Calculated properties

Task: estimate the DFT (r2SCAN) result for Zn-site-doped ZnO (P63mc, [Cd]/([Cd]+[Zn]) = 2.78%, N_Cd = 1.2×10²¹ cm⁻³) (periodic arrangement of neutral dopant atoms, cell size and shape as in the undoped r2SCAN bulk) (remark: not checked against measurements).
Answer: mean linear lattice strain if the cell were freed 0.292 %, lattice strain along c if the cell were freed 0.259 %, lattice strain perpendicular to c if the cell were freed 0.309 %, linear lattice strain per dopant density 2.48 Å³ and computed change in the band gap from the dopants' lattice strain alone -0.012 eV

Task: estimate the PBEsol + Boltzmann transport with electron-phonon scattering result for NaCl-type BiY (remark: the same calculation in r2SCAN missed its lab check on Hall coefficients for a constant mean free path; without dispersion, so weakly bound layers or chains may lie too far apart).
Answer: ordinary weak-field Hall coefficient at 295 K (negative if electron-like) 11.5 ×10⁻¹⁰ m³/C and phonon-limited Hall mobility at 295 K 57 cm²/(V s)

Q: What does r2SCAN+rVV10 give for the reaction Si-O + HF → Si-F + H-O of one molecule with one Si-O bond in amorphous SiO_x network with stoichiometry x = 1.75 (represented by Si<sub>40</sub>O<sub>70</sub>) (for a representative 1.63 Å Si–O bond, attacked Si coordinated by 3 O and 1 Si, leaving O by 2 Si, Si–O–Si angle 147°) (remark: the glass is a bond-switching model)?
A: The zero-point correction to the energy of the molecule beside the bond before it reacts (relative to the free gas and the empty glass) is 0.07 eV.

Task: estimate the B3LYP-D4/C-PCM with no outer waters result for the triply charged cation [Ir(NH<sub>3</sub>)<sub>2</sub>(H<sub>2</sub>O)<sub>4</sub>]³⁺ in water (octahedrally coordinated, singlet spin state).
Answer: O-H bond length of the most positive H 0.975 Å, zero-point energy 483.7 kJ/mol and coordination number of Ir 6

Task: estimate the scalar-relativistic Hartree-Fock result for the Cl + W system (two neutral atoms in free space) (lowest-energy state found, zero impact parameter, as a function of c.m. collision energy) (remark: not checked against measurements).
Answer: distance of closest approach (at 300 eV) 0.829 Å, distance of closest approach (at 1000 eV) 0.590 Å and distance of closest approach (at 3000 eV) 0.4175 Å

Task: estimate the DD-PBE0 on HSE06 geometries result for a boron dopant on a silicon site neighboring a carbon dopant on an oxygen site (B<sub>Si</sub>–C<sub>O</sub>) in low quartz (O<sub>2</sub>Si) (charge -1, spin 1, about C1 symmetry, nucleus: B with 3 O at 1.47 Å and 1 C at 1.59 Å, part of the defect, 1.59 Å from the atom with the most spin).
Answer: isotropic ¹¹B hyperfine coupling a -21.3 MHz, axial ¹¹B hyperfine coupling b (A∥ = a + 2b) 2.10 MHz, quadrupole coupling eQVzz/h of ¹¹B -1.06 MHz and net spin on the atom (in its Voronoi cell) 0.004 electrons

Task: estimate the ωB97M-V//ωB97X-D3(BJ) result for the gas-phase dissociative electron attachment e⁻ + GeH3(NMe2) → GeH2(NMe2)⁻ + H (remark: not checked against measurements).
Answer: thermochemical threshold energy at 0 K 1.78 eV

Q: What does r2SCAN on r2SCAN+rVV10 geometries give for a Cl atom (bonded to Al and 2 Ru of the surface; one of 2 alike) of reacted SiCl4 (split into Cl2Si (on Ru) and 2 × Cl (on Al and Ru)) on clean RuAl(110) (adsorption density 1.00 nm⁻²) (remark: other products may be lower)?
A: The Bader charge of Cl (ground state) is -0.64 e, the Bader charge of Cl (with the core hole, counting its charge) is -0.11 e and the adsorbate's gain of Bader electrons with the core hole (which overstates the charge transfer) is 0.56.

Q: What does r2SCAN+rVV10 give for the reaction SiH2Cl2(g) → SiHCl2* + H* (dissociative adsorption) at the two atoms of one dimer (bare Si and bare Si) on clean Si(001)-2×1, with one As atom just under the site (2.36 nm² cell)?
A: The Si-Si distance at the transition state (a bond that the reaction forms) is 2.78 Å, the H-Si distance at the transition state (a bond that the reaction forms) is 1.64 Å, the Si-H distance at the transition state (a bond that the reaction breaks) is 1.65 Å and the lower bound on the transition state's imaginary frequency is 91 cm-1.

Task: estimate the transition-state theory on rev-vdW-DF2//r2SCAN+rVV10 result for the etch step Cl2(g) → Cl (on 1 Al) + Cl (on 1 O) (Cl2 breaking its Cl-Cl bond) on bare α-Al2O3(0001) (1.37 nm² cell) (remark: not checked against measurements).
Answer: log10 of the rate of crossing the barrier in s⁻¹ (from the gas at 1 Torr, per free site, 250 °C) 4.0, log10 of the rate of crossing the barrier in s⁻¹ (from the gas at 1 Torr, per free site, 600 °C) 3.4, log10 of the rate constant of crossing the barrier in s⁻¹ (from the adsorbed state, 25 °C) 5.6, log10 of the rate constant of crossing the barrier in s⁻¹ (from the adsorbed state, 250 °C) 8.5 and log10 of the rate constant of crossing the barrier in s⁻¹ (from the adsorbed state, 600 °C) 10.1

Task: estimate the vdW-DF2 result for Ta(NMe2)5 adsorbed on Mo(110), with half a layer of O in threefold hollows (2×1) (coverage 0.89 per nm², reacted: split into TaC8H24N4 (on Mo and O) and C2H6N (on Mo), 1 Ta-N bond opened) (remark: not checked against measurements; other products may be lower).
Answer: reactive adsorption energy from the gas (negative if exothermic) -0.96 eV

Task: estimate the r2SCAN+rVV10 result for AlN:Mg,O (rock salt, Mg cation fraction 4.17%, O anion fraction 4.17%) (relaxed lattice parameters and positions (zero stress), one Al<sub>46</sub>Mg<sub>2</sub>N<sub>46</sub>O<sub>2</sub> SQS, no configurational averaging) (remark: not checked against measurements).
Answer: lattice constant a 4.043 Å

Q: What does r2SCAN+rVV10 give for the reaction HexSH → C6H13S* + H* (by C-H scission; HexSH = hexanethiol) on bare W(110) (1.13 nm² cell)?
A: The C-H distance at the transition state (a bond that the reaction breaks) is 1.62 Å and the lower bound on the transition state's imaginary frequency is 1024 cm-1.

Q: What does HSE06 on r2SCAN geometries give for a Zn atom (bonded to 4 O; 3.31 Å from the defect) at an O vacancy holding one H (charge +1; as H on metal; the missing O was bonded to 1 In and 2 Ga; nearest metals Ga at 1.9 Å, Ga at 2.1 Å, In at 2.3 Å, Zn at 2.8 Å and Zn at 3.1 Å) in InGaZnO<sub>4</sub> (amorphous) (remark: such values missed their lab check; a learned potential made the glass; includes a lasting rearrangement of the glass)?
A: The quadrupole coupling C_Q of ⁶⁷Zn is 25.5 MHz.

Q: What does HSE06-D3(BJ)//r2SCAN+rVV10 with a ωB97M-V cluster correction give for the etch step (*Si)GeF3 + HCl(g) → *SiH + GeClF3(g) (HCl breaking the last Ge-Si back bond) on slab of Si(111) whose top-layer atoms are each capped with one H (periodic slab with a lateral area of 1.15 nm²) (remark: r2SCAN+rVV10 missed its lab check on barriers; a lower path may exist)?
A: The activation barrier (from the adsorbed state) is 2.35 eV, the transition-state energy (relative to the separated reactants) is 2.10 eV and the reverse barrier (from the adsorbed products) is 2.11 eV.

Task: estimate the G0W0 from r2SCAN + r2SCAN relaxation energies result for a sulfur dopant on an oxygen site (S<sub>O</sub>) in cubic O<sub>3</sub>Y<sub>2</sub> (remark: the host's gap may be too narrow; the carriers probably lie mostly on the host's atoms; not converged with the cell's size; not checked against measurements).
Answer: transition level above valence band (+2/0) 1.84 eV

Q: What does r2SCAN ΔSCF on r2SCAN+rVV10 geometries give for an O atom (bonded to 2 O, and to Ru of the surface) of intact adsorbed O3 on H/Ru(0001) (1 ML, fcc hollow) (adsorption density 0.99 nm⁻²) (remark: not checked against measurements; at best metastable, as a reacted form is lower; a bond of the surface opens)?
A: The core-level O 1s binding-energy shift (relative to O bonded to 2 O in gaseous O3, after adding the adsorbate-free surface's work function) is -9.24 eV, the initial-state part of the O 1s shift (relative to O bonded to 2 O in gaseous O3, after adding the adsorbate-free surface's work function) is -4.06 eV and the final-state (screening) part of the O 1s shift (relative to O bonded to 2 O in gaseous O3, after adding the adsorbate-free surface's work function) is -5.18 eV.

Q: What does transition-state theory on r2SCAN+rVV10 give for the reaction HfCl4 → HfCl3* + Cl* at a full inhibitor layer of (dimethylamino)trimethylsilane (bound by SiMe3(NMe2) → SiC3H9* + C2H6N*; 0.8 per nm²) on bare noncrystalline HfO<sub>2</sub> (1.19 nm² slab cell, gas phase at 10 Pa) (remark: not checked against measurements; from a constrained structure, not a true saddle; one patch of a glass that a learned potential made; the product can fall back, so it assumes a further step that takes 1 s; with estimated vibrations)?
A: The log10 of the net rate per site in s⁻¹, ignoring competing reactions (150 °C) is 3.4, the log10 of the net rate per site in s⁻¹, ignoring competing reactions (250 °C) is 2.8 and the log10 of the net rate per site in s⁻¹, ignoring competing reactions (350 °C) is 2.4.

Q: What does DFT (r2SCAN) give for GaN in P6<sub>3</sub>mc (wurtzite phase, under pure shear stress on the (10-10) plane in the [-12-10] direction)?
A: The shear modulus (at small strain) is 113 GPa.

Task: estimate the r2SCAN+rVV10 result for AlCl3/monolayer WSe2, freestanding (undissociated, 0.66 molecules/nm²).
Answer: net Bader charge on the adsorbate -0.03 e and vacuum level shift on adsorption 0.65 eV

Task: estimate the r2SCAN + T-matrix and Boltzmann transport result for Mn on C's site in 3C-SiC in F-43m (charge +2, 3 unpaired electrons, Mn relaxed off the site, like an interstitial beside a vacancy, no free-carrier scattering, 1e20 defects/cm³) (remark: this method missed its lab check on dopants that give free carriers; leaves out scattering by the defect's spin or reorientation; may not be converged in the phonon mesh).
Answer: lattice thermal conductivity at 300 K (with only the defect's mass change) 279 W/(m K)

Q: What does r2SCAN+rVV10//rev-vdW-DF2 give for SiF<sub>2</sub>I* → SiF<sub>2</sub>* + I* on the Si-terminated (10-11) surface of hexagonal MoSi<sub>2</sub> (remark: the same calculation in rev-vdW-DF2 missed its lab check; the surface itself rearranges)?
A: The activation barrier from the adsorbed reactant is 0.28 eV.

Task: estimate the PBE0-D3(BJ)/SMD//B3LYP-D4 result for the aqueous reaction C2H10O3Si3 (SMILES C[Si]1(C)O[SiH2]O[SiH2]O1) + HF → SiF(CH3)2(OSiH2OSiH2OH) (undissociated solutes at 1 mol L⁻¹ in pure water, no explicit solvent molecules) (remark: checked against only a few measurements; the continuum hydrates HF too weakly).
Answer: Gibbs energy of reaction at 25 °C -23.0 kJ/mol

Task: estimate the PW6B95-D3(BJ)//ωB97X-D3(BJ) result for the encounter complex in the gas-phase protolytic reaction of AlH(CH<sub>3</sub>)<sub>2</sub> with CH<sub>3</sub>OH yielding AlH(CH<sub>3</sub>O)(CH<sub>3</sub>) and CH<sub>4</sub> (multiplicity = 1) (remark: not checked against measurements).
Answer: enthalpy at 298 K relative to the separated reactants -80.3 kJ/mol